DFT results

- non-crystalline Al<sub>2</sub>O<sub>3</sub> with 7.2 surface OH groups per square nanometer, reaction C4H7O2* + H* → nPrCOOH at a full inhibitor layer of butanoic acid (bound by nPrCOOH + OH* → C4H7O2* + H2O; 4.5 per nm²), 1.11 nm² supercell: transition-state theory on ωB97M-V//r²SCAN+rVV10 (remark: r2SCAN+rVV10 missed its lab check on layers' densities and losses; one patch of a glass that a learned potential made; other bonds change too; the loss may only thin the layer; the slab has a lower form) log10 of the net turnover frequency in s⁻¹ at 150 °C, neglecting competing reactions -9.2, log10 of the net turnover frequency in s⁻¹ at 250 °C, neglecting competing reactions -3.7, log10 of the net turnover frequency in s⁻¹ at 350 °C, neglecting competing reactions 0.0, log10 of the net turnover frequency in s⁻¹ at 450 °C, neglecting competing reactions 2.6
- gaseous GaMe3(OMe2), name: (dimethyl ether)trimethylgallium: PBE0-D3(BJ)//ωB97X-D3(BJ) (remark: not checked against measurements; the ion is at best metastable; a dipole-bound anion wouldn't show in this basis) adiabatic electron affinity (optimised anion fragmented but still loosely held together) -0.42 eV
- h-BN (P63/mmc), W on B's site: DD-RSH-CAM ZPL (h⁺ capture at q = 0) 3.90 eV, relaxation energy for hole capture in charge state 0 0.83 eV, mean phonon energy ħω for hole capture at q = 0 100 meV, lower-bound estimate of the Huang–Rhys parameter S for hole trapping in charge state 0 8.2, classical hole capture barrier from the configuration coordinate diagram (initial charge 0) 2.86 eV, emission maximum assuming radiative hole capture by a center of charge 0 3.07 eV
- Be/Hf co-substituted wurtzite AlN with cation-site fractions of 12.5% Be and 12.5% Hf, 0 GPa, Al<sub>36</sub>Be<sub>6</sub>Hf<sub>6</sub>N<sub>48</sub> quasirandom supercell, single configuration: DFT-LDA longitudinal wave velocity along the c axis at constant electric displacement 8.43 km s⁻¹